{"formula": "Mn2GaSi", "sg": "#123", "case": "in the unit cell of Mn2AlSi", "xc": "AM05", "density of states within about 0.2 eV of the Fermi level [states/eV per atom]": 0.945, "mean Fermi velocity [10⁵ m/s]": 2.804, "spin polarisation near the Fermi level [%]": -70.34, "largest spin moment on one atom [μB]": 1.208}
{"formula": "Pt2Cu5Ni", "sg": "#139", "case": "(100) plane strained biaxially by +1%", "xc": "HSE06", "remark": "doubtful: the average over energy may be far from the value at the Fermi level itself, and can even change the other way", "density of states within about 0.2 eV of the Fermi level [states/eV per atom]": 0.359}
{"formula": "Ag2As", "sg": "#129", "xc": "PBEsol", "density of states within about 0.2 eV of the Fermi level [states/eV per atom]": 0.401, "Drude plasma energy (mean over directions) [eV]": 5.795, "Drude plasma energy (in the basal plane) [eV]": 6.114, "Drude plasma energy (along c) [eV]": 5.099, "resistivity times mean free path, ρλ (mean over directions) [10⁻¹⁶ Ω m²]": 11.74, "resistivity times mean free path, ρλ (in the basal plane) [10⁻¹⁶ Ω m²]": 10.88}
{"formula": "B2 TiIr", "xc": "PBEsol", "density of states within about 0.2 eV of the Fermi level [states/eV per atom]": 1.667, "energy relative to the Cmmm structure [meV/atom]": 110.0}
{"formula": "Hf2Al", "sg": "#139", "xc": "PBEsol", "density of states within about 0.2 eV of the Fermi level [states/eV per atom]": 0.458, "mean Fermi velocity [10⁵ m/s]": 5.207, "Drude plasma energy (mean over directions) [eV]": 4.233, "Drude plasma energy (in the basal plane) [eV]": 4.802, "Drude plasma energy (along c) [eV]": 2.762, "resistivity times mean free path, ρλ (mean over directions) [10⁻¹⁶ Ω m²]": 15.99}
{"formula": "Hf2ZrN2", "sg": "R3m", "xc": "TPSS", "density of states within about 0.2 eV of the Fermi level [states/eV per atom]": 0.694}
{"formula": "Mn2Ge", "sg": "#194", "case": "(0001) plane strained biaxially by +1%", "xc": "r²SCAN", "density of states within about 0.2 eV of the Fermi level [states/eV per atom]": 0.552, "spin polarisation near the Fermi level [%]": -31.46, "largest spin moment on one atom [μB]": 3.507, "energy relative to the unstrained cell [meV/atom]": 2.220, "mean in-plane stress, positive in tension [GPa]": 2.555}
{"formula": "Ni2Ge", "sg": "#194", "case": "(11-20) plane strained biaxially by -1%", "xc": "r2SCAN+rVV10", "density of states within about 0.2 eV of the Fermi level [states/eV per atom]": 0.567, "energy relative to the unstrained cell [meV/atom]": 1.925, "mean in-plane stress, positive in tension [GPa]": -2.838}
{"formula": "TaMoPtNi", "sg": "#47", "xc": "SCAN", "density of states within about 0.2 eV of the Fermi level [states/eV per atom]": 0.652, "mean Fermi velocity [10⁵ m/s]": 4.089}
{"formula": "PtAu2", "sg": "P-3m1", "xc": "r2SCAN+rVV10+SOC", "density of states within about 0.2 eV of the Fermi level [states/eV per atom]": 0.405, "mean Fermi velocity [10⁵ m/s]": 7.973}
{"formula": "La3Bi2Te", "sg": "#71", "xc": "HSE06", "density of states within about 0.2 eV of the Fermi level [states/eV per atom]": 0.290}
{"formula": "AgSn4", "sg": "I4/mmm", "xc": "HISS", "remark": "doubtful", "density of states within about 0.2 eV of the Fermi level [states/eV per atom]": 0.351}
{"formula": "Zr3Cu4Si2", "sg": "#189", "case": "in the unit cell of Zr3Cu4Ge2", "xc": "r2SCAN+D3(BJ)", "density of states within about 0.2 eV of the Fermi level [states/eV per atom]": 0.359}
{"formula": "Zr2AgGa", "sg": "#123", "xc": "AM05", "density of states within about 0.2 eV of the Fermi level [states/eV per atom]": 0.818, "mean Fermi velocity [10⁵ m/s]": 3.864}
{"formula": "Zr2VIn3", "sg": "#166", "case": "in the unit cell of Zr2VAl3", "xc": "WC", "density of states within about 0.2 eV of the Fermi level [states/eV per atom]": 0.787, "spin polarisation near the Fermi level [%]": -3.99, "largest spin moment on one atom [μB]": 0.620}
{"formula": "B4AlSb3As2", "sg": "Imm2", "case": "+2.25% uniaxial strain along [001], other dimensions held", "xc": "r2SCAN+rVV10", "density of states within about 0.2 eV of the Fermi level [states/eV per atom]": 0.065}
{"formula": "Ta4AlW5", "sg": "#123", "case": "(001) plane strained biaxially by +1%", "xc": "optB88-vdW", "density of states within about 0.2 eV of the Fermi level [states/eV per atom]": 0.701}
{"formula": "WV", "sg": "#221", "xc": "optB88-vdW+SOC", "density of states within about 0.2 eV of the Fermi level [states/eV per atom]": 0.788}
{"formula": "Ti2FeIr2PdAl2", "sg": "#115", "xc": "PBEsol+SOC", "density of states within about 0.2 eV of the Fermi level [states/eV per atom]": 0.512, "largest spin moment on one atom [μB]": 0.804, "largest orbital moment on one atom, in size [μB]": 0.004}
{"formula": "YAu5", "sg": "F-43m", "xc": "r²SCAN", "density of states within about 0.2 eV of the Fermi level [states/eV per atom]": 0.525}
{"formula": "CaZrPd2", "sg": "#123", "xc": "r2SCAN+rVV10", "density of states within about 0.2 eV of the Fermi level [states/eV per atom]": 0.608}
{"formula": "La2AuSb", "sg": "#123", "xc": "vdW-DF3-opt1", "density of states within about 0.2 eV of the Fermi level [states/eV per atom]": 1.025, "mean Fermi velocity [10⁵ m/s]": 2.869}
{"formula": "Li2AgSn", "sg": "#225", "case": "in the unit cell of Rh2AgSn", "xc": "SCAN", "density of states within about 0.2 eV of the Fermi level [states/eV per atom]": 0.257, "mean Fermi velocity [10⁵ m/s]": 11.69}
{"formula": "MgZnGaAl2", "sg": "#107", "xc": "LDA", "density of states within about 0.2 eV of the Fermi level [states/eV per atom]": 0.228}
{"formula": "Ba2CuAu", "sg": "#194", "case": "+1.5% strain along the [1-100] axis, no transverse cell relaxation", "xc": "PBEsol", "density of states within about 0.2 eV of the Fermi level [states/eV per atom]": 0.667, "energy relative to the unstrained cell [meV/atom]": 1.249, "uniaxial stress, positive in tension [GPa]": 0.718}
{"formula": "NbWC", "sg": "#156", "xc": "PBEsol", "density of states within about 0.2 eV of the Fermi level [states/eV per atom]": 0.356, "mean Fermi velocity [10⁵ m/s]": 6.372, "shear modulus (Hill average) [GPa]": 162.6, "Young's modulus (Hill average) [GPa]": 409.1, "elastic constant C11 [GPa]": 519.5, "elastic constant C12 [GPa]": 135.6}
{"formula": "MgSn", "sg": "#221", "xc": "r²SCAN", "density of states within about 0.2 eV of the Fermi level [states/eV per atom]": 0.460, "Drude plasma energy (mean over directions) [eV]": 10.69, "resistivity times mean free path, ρλ (mean over directions) [10⁻¹⁶ Ω m²]": 6.893}
{"formula": "SrPdAu4", "sg": "#216", "xc": "HISS+SOC", "density of states within about 0.2 eV of the Fermi level [states/eV per atom]": 0.171}
{"formula": "Sc3Cu2Zn", "sg": "#123", "case": "under uniaxial strain of -1% in the [110] direction", "xc": "rMS-RPBEl", "density of states within about 0.2 eV of the Fermi level [states/eV per atom]": 0.660, "energy relative to the unstrained cell [meV/atom]": 0.921, "uniaxial stress, positive in tension [GPa]": -1.248}
{"formula": "BaCuSn3", "sg": "#107", "case": "(100) plane strained biaxially by -0.5%", "xc": "optB88-vdW", "density of states within about 0.2 eV of the Fermi level [states/eV per atom]": 0.307, "energy relative to the unstrained cell [meV/atom]": 0.221, "mean in-plane stress, positive in tension [GPa]": -0.228}
{"formula": "CuVO3", "sg": "#63", "xc": "LDA", "density of states within about 0.2 eV of the Fermi level [states/eV per atom]": 0.304}
{"formula": "CoCuAl2", "sg": "#123", "case": "in the unit cell of TiCuAl2", "xc": "PBEsol", "density of states within about 0.2 eV of the Fermi level [states/eV per atom]": 0.650, "mean Fermi velocity [10⁵ m/s]": 4.360, "spin polarisation near the Fermi level [%]": -17.45, "largest spin moment on one atom [μB]": 0.402, "Drude plasma energy (mean over directions) [eV]": 5.456, "Drude plasma energy (in the basal plane) [eV]": 4.936}